First-principles data

| Compound | System | Method | Remark | Result |
|---|---|---|---|---|
| Si2Cl6* on NbSi2(10-12) (Si-terminated) with 13.7 F per nm² pre-adsorbed | A = 1.53 nm² | rev-vdW-DF2 | the surface itself rearranges; may include a further rebuilding of the surface | longest Cl-Si bond length within the adsorbate 2.06 Å; Si-Si bond length within the adsorbate 2.35 Å |
| dissociation of adsorbed N2O into adsorbed N2 and O on Cl-precovered Mo(110) (8.9 Cl atoms per nm²) | A = 1.12 nm² | rev-vdW-DF2 | this method missed its lab check on clean surfaces' barriers; the barrier may be far too high, as the path may not begin at the reactant's lowest pose; the layer rearranges into a higher form than its reference, and a lower one may exist | energy of the transition state relative to the gas-phase reactant -0.59 eV |